formula  case  theory  remark  ⁹¹Zr quadrupole coupling constant CQ [MHz]
m-O2Zr  silicon dopant on a zirconium site complexed with a niobium dopant on a zirconium site, charge 0, spin 1/2, about C1 symmetry, nucleus: Zr with 7 O at 2.03 to 2.36 Å, 3.5 Å from the atom with the most spin  DD-PBE0 on HSE06 geometries  not checked against measurements  -52.0